formula & system & method & remark & bond length Si-H [Å] & bond length Si-N [Å] & bond length Si-O (to the surface) [Å] & height above the adsorbate-free surface's top heavy atom [Å] \\
\hline
clean monoclinic HfO2(-111) surface & Si atom (in C4H12NSi; bonded to 2 H and N, and to O of the surface) of the adsorbed product of the step SiH2(NEt2)2 → SiH2(NEt2)* + NEt2*, coverage 0.76 per nm² & r2SCAN+rVV10 & the product may have lower forms & 1.48 & 1.78 & 1.62 & 1.6 \\